First-principles data

Pd3PtAl3Ge (space group R3) was studied in r2SCAN, where its incompressibility equals 172 GPa.
Within r2SCAN, Ag5Zn2Ga2 (space group P-1) is found to have a plasma frequency ω<sub>p</sub> of 6.97 eV, a √⟨v_F²⟩ of 10.5 ×10⁵ m/s, a figure of merit ρ<sub>0λ</sub> of 11.4 ×10⁻¹⁶ Ω m², a minimum plasma frequency of 6.43 eV, a plasma frequency along the direction where it is highest of 7.66 eV and a resistivity scaling figure of merit ρλ for the best axis of 9.36 ×10⁻¹⁶ Ω m².
Within r2SCAN, Zr<sub>5</sub>Fe<sub>4</sub>Ag (space group P4/mmm) is found to have a plasma frequency ω<sub>p</sub> of 3.24 eV, a √⟨v_F²⟩ of 3.58 ×10⁵ m/s, a figure of merit ρ<sub>0λ</sub> of 18.0 ×10⁻¹⁶ Ω m², a minimum plasma frequency of 1.95 eV, a plasma frequency along the direction where it is highest of 3.72 eV and a resistivity scaling figure of merit ρλ for the best axis of 13.8 ×10⁻¹⁶ Ω m².
CaPd<sub>2</sub>P<sub>2</sub> (space group P4/nmm) was studied in r2SCAN, where its Im ε<sub>inter</sub> at ħω = 3 eV equals 5.1 and its Im ε<sub>inter</sub> at ħω = 5 eV equals 6.1.
Within r2SCAN, HfRuC (space group P-62m) is found to have a ⟨V<sub>Bader</sub>⟩(Hf) of 11.4 Å^3, a ⟨V<sub>Bader</sub>⟩(Ru) of 14.8 Å^3 and a ⟨V<sub>Bader</sub>⟩(C) of 10.9 Å^3.
Pd<sub>4</sub>Au<sub>3</sub>Sb<sub>2</sub> (space group C2/m) was studied in r2SCAN, where its occupation n_5p per Sb atom equals 3.3 and its centroid of the occupied Sb 5p PDOS (E<sub>F</sub> = 0) equals -4.45 eV.
Within r2SCAN, Cu<sub>5</sub>Au<sub>4</sub> (space group P-1) is found to have a CIELAB lightness L* of 83, a color coordinate a* of 1, a b* coordinate in CIELAB colour space of 9 and a C* of 9.
Hf<sub>3</sub>Au<sub>2</sub>Al<sub>4</sub> (space group C2/m) was studied in r2SCAN, where its ⟨V<sub>Bader</sub>⟩(Hf) equals 15.6 Å^3, its ⟨V<sub>Bader</sub>⟩(Au) equals 28.8 Å^3 and its ⟨V<sub>Bader</sub>⟩(Al) equals 13.9 Å^3.
MgCoP<sub>2</sub>O<sub>7</sub> (magnesium cobalt pyrophosphate) (space group P-1) was studied in r²SCAN+U, where its occupation n_3d per Co atom equals 7.2, its Co 3d-band center vs. VBM (occupied states) equals -2.35 eV, its occupation n_3p per P atom equals 1.1, its P 3p-band center vs. VBM (occupied states) equals -6.02 eV, its occupation n_2p per O atom equals 5.1 and its O 2p-band center vs. VBM (occupied states) equals -3.55 eV.
Within r2SCAN, Zn2Ga2Al3 (space group P-1) is found to have a CIELAB lightness L* of 93, a color coordinate a* of 0.00, a b* coordinate in CIELAB colour space of -1 and a C* of 1.
La<sub>3</sub>Au<sub>3</sub>Zn<sub>8</sub> (space group Immm) was studied in r2SCAN, where its ε<sub>1</sub> at 633 nm equals -7.2 and its absorptive part ε<sub>2</sub> of the complex permittivity for 633 nm light equals 21.
Within r2SCAN, Ca<sub>2</sub>Pd<sub>3</sub>AuAl<sub>4</sub> (space group P-4m2) is found to have an occupation n_4d per Pd atom of 9.4, a centroid of the occupied Pd 4d PDOS (E<sub>F</sub> = 0) of -3.72 eV, an occupation n_5d per Au atom of 9.6, a centroid of the occupied Au 5d PDOS (E<sub>F</sub> = 0) of -5.64 eV, an occupation n_3p per Al atom of 2.3 and a centroid of the occupied Al 3p PDOS (E<sub>F</sub> = 0) of -2.95 eV.
La<sub>6</sub>Sb<sub>3</sub>AsSe<sub>2</sub> (space group C2/m) was studied in r²SCAN+rVV10, where its volume equals 32 Å³ per atom.
Li<sub>2</sub>EuGeSe<sub>4</sub> (space group I-42m) was studied in r2SCAN, where its electron density-of-states effective mass equals 0.50 m_e, its N<sub>C</sub> (300 K) equals 8.9e+18 cm⁻³, its energy separation to the next conduction band of the same spin equals 1.07 eV, its density of states effective mass of holes equals 33 m_e, its 300 K effective density of valence-band states N<sub>V</sub> equals 4.8e+21 cm⁻³ and its splitting between the top valence band and the next same-spin band equals 0.00 eV.
Within r²SCAN+rVV10, SiBiP (space group Cc) is found to have an ε<sub>1</sub> at 633 nm of 9.9 and an absorptive part ε<sub>2</sub> of the complex permittivity for 633 nm light of 4.3.
Within r²SCAN+rVV10, CuIn2Te4 (space group C2/m) is found to have a Cu–Te nearest-neighbor distance of 2.68 Å and an In–Te nearest-neighbor distance of 2.78 Å.
PdPtTeO<sub>6</sub> (space group P-31c) was studied in r2SCAN, where its energy above the convex hull equals 16 meV atom⁻¹, its crystal binding energy relative to isolated atoms equals 3.97 eV atom⁻¹, its density equals 8.12 g/cm^3 and its DFT+SOC formation energy equals -0.740 eV atom⁻¹.
Ba<sub>2</sub>Pd<sub>6</sub>AgGe (space group C2/m) was studied in r2SCAN (remark: metallic, and in good metals electrons carry most of the heat), where its K/μ equals 2.57, its longitudinal wave velocity equals 3.66 km s⁻¹, its transverse sound velocity equals 1.85 km s⁻¹, its Debye sound velocity v<sub>D</sub> equals 2.08 km s⁻¹, its T<sub>Debye</sub> equals 220 K and its lower limit of lattice thermal conductivity equals 0.52 W/m-K.
NiZrSe2 (space group P2/m) was studied in r2SCAN, where its 11 component of the elastic stiffness tensor in Voigt notation equals 152 GPa, its 12 component of the elastic stiffness tensor in Voigt notation equals 50.4 GPa, its 13 component of the elastic stiffness tensor in Voigt notation equals 48.4 GPa, its 22 component of the elastic stiffness tensor in Voigt notation equals 163 GPa, its 23 component of the elastic stiffness tensor in Voigt notation equals 53.4 GPa and its 33 component of the elastic stiffness tensor in Voigt notation equals 162 GPa.
La2Y2Rh3 (space group I213) was studied in r2SCAN, where its density of states at the Fermi level equals 0.55 per eV per atom.
Within r²SCAN+rVV10, Ca<sub>2</sub>IBr<sub>3</sub> (space group P-3m1) is found to have a volume of 35 Å³ per atom.
Mg5Ag6Sn (space group Cmmm) was studied in r2SCAN, where its CIELAB lightness L* equals 87, its color coordinate a* equals 0.00, its b* coordinate in CIELAB colour space equals -4 and its C* equals 4.
Within r²SCAN+rVV10, CsUS3 (space group P63/mmc) is found to have a net magnetic moment μ of 0.0 μ_B/atom.
Within r²SCAN+U, PbCuCoF<sub>6</sub> (space group C2/c) is found to have an energy above the convex hull of 38 meV atom⁻¹, a density of 5.63 g/cm^3 and a DFT+SOC formation energy of -2.188 eV atom⁻¹.